[optB88-vdW//rev-vdW-DF2] SiFI* → SiF* + I* on Co/Si-terminated CoSi₂(110) (remark: not checked against measurements): reaction energy for separately adsorbed reactants and products = -0.47 eV
[r2SCAN-D4/SMD//B3LYP-D4] Ge–Ge bond rupture on H₂O attack in aqueous medium (germanium represented by the cluster Ge(GeH₃)(OH)F–GeH₃), 3 additional explicit water molecules, pure water, associative mechanism (remark: this method missed its lab check; the change with temperature is unreliable; ωB97M-V's barriers for Ge and SiGe are far above those from measured etch rates): log10 k (Eyring, per bond, k in s⁻¹, 80 °C, pure water) = -7.4, log10 k (Eyring, per bond, k in s⁻¹, 160 °C, pure water) = -5.3
[PBEsol on r2SCAN+rVV10 geometries] P4mm PbTiO₃(001) slab between two RuO₂-terminated SrRuO₃(001) electrodes held at the same potential, film of 17 cation layers ending in PbO, SrRuO₃ (cubic perovskite) electrodes matched to the film's in-plane lattice, ideal abrupt monodomain model, Ca substituted for every terminal cation at the top interface, polarized away from the bottom interface (remark: not checked against measurements; sensitive to spin; a band edge is near the Fermi level in r2SCAN+rVV10, so carriers may spill into the film; a band edge is near the Fermi level in r2SCAN+rVV10, so carriers may spill into the film in the reference capacitor): top-interface CBO shift from the stoichiometric-interface value = -0.01 eV
[DFT-HSE06] interstitial O near the interface of Al2O3 on GaN(0001), 3.8 Å into the amorphous Al2O3 from interface 1, the Ga face, (0001), of GaN against Al2O3, bonded to 2 Al + 1 O at charge 0, bonded to 3 Al at charge -2 (remark: one site in one model; this method missed its lab check): Fermi-contact term A_iso for O-17, atom of highest spin density, q = -1 = -84.7 MHz
[DD-PBE0 on HSE06 geometries] monoclinic hafnium oxide, Ba–Ta complex (Ba_Hf–Ta_Hf), charge -2, spin 1/2, about C1 symmetry, nucleus: Ta with 7 O at 1.94 to 2.35 Å, part of the defect and with the most spin (remark: transition-metal guests' couplings missed their lab check; much of the isotropic part may be the PAW potential's error; the PAW potential made test molecules' isotropic parts too large; the orbital term is left out, and may be large; the isotropic part lacks core polarization): A_iso(¹⁸¹Ta) = -525 MHz
[DFT-PBEsol] cluster of 5 niobium atoms on an octahedrally coordinated (1T) HfS₂ monolayer, best structure from the search, no reaction with the substrate (remark: the same calculation in r2SCAN+rVV10 missed its lab check; rests on an intact structure that is metastable against reacting with the surface): ΔE for detaching one adatom to infinite separation on the surface = 0.49 eV
[r2SCAN+rVV10//rev-vdW-DF2] CHCCHCCH on the (100) surface of iridium (remark: the same calculation in rev-vdW-DF2 missed its lab check): reaction energy of formation from gaseous CH₄ and gaseous H₂ = 4.50 eV
[DD-PBE0 on HSE06 geometries] α-germanium, B–S complex (B_Ge–S_Ge), at the measured lattice, charge 0, spin 1/2, about Cs symmetry, nucleus: Ge with 4 Ge at 2.42 to 2.44 Å, 2.42 Å from the atom with the most spin (remark: rough, as it's sensitive to the k-mesh; the isotropic part lacks core polarization): isotropic ⁷³Ge hyperfine constant = -2.36 MHz, ⁷³Ge axial hyperfine parameter b (defined by A∥ = a + 2b) = -1.77 MHz